Simulation summary

CF₃C(O)₂CHC(CF₃)O/Cu(111) | rev-vdW-DF2 (remark: this method missed its lab check) | formation energy (against H2O(g), CH4(g), HF(g) and H2(g)) 9.95 eV
low-density amorphous InGaZnO₄ (5.24 g/cm³) with one O atom replaced by N, at an O site originally bonded to Ga at 1.82 Å, Ga at 1.89 Å, Zn at 2.03 Å, Fermi level at the conduction band minimum, against ½N2 and ½O2 | r2SCAN (remark: a learned potential made the glass; not checked against measurements, and a related check on crystals missed; one site in one model; the holes would rather be in the valence band) | formation energy (charge +1) 5.90 eV
adsorbed cyclo-C(CH₃)CH₂CH₂CH₂CH₂ on the (0001) surface of ruthenium | r²SCAN+rVV10//rev-vdW-DF2 (remark: the same calculation in rev-vdW-DF2 missed its lab check) | formation energy (against CH4(g) and H2(g)) 4.18 eV
Ta(HBr)(NH)Br₃ adsorbed on the nitrogen-terminated (101̄1) face of epsilon-phase TaN | RPBE//rev-vdW-DF2 (remark: the same calculation in rev-vdW-DF2 missed its lab check) | formation energy (against Ta(s), HBr(g), NH3(g) and H2(g)) -4.81 eV